r²SCAN run on HfZrC2 [R-3m], dilute Cu solute finished: Cu solution enthalpy = 2.40 eV, enthalpy of dissolution per Cu atom at saturation = 2.43 eV, misfit volume of Cu = 10.0 Å3, solution enthalpy difference (at saturation minus from the element) = 0.03 eV
HSE run on Ta2NF7 [C2/m] finished: calculated minimum direct energy gap = 3.91 eV, calculated SOC-corrected band gap = 3.85 eV, theoretical density = 5.59 g/cm3, energy above the convex hull of competing phases = 69 meV/atom
r²SCAN run on cubic FeBaO3 finished: shear modulus μ = 99 GPa, elastic modulus = 246 GPa
r²SCAN run on PtMg [#166] finished: total magnetic moment per atom = 0.00 μB per atom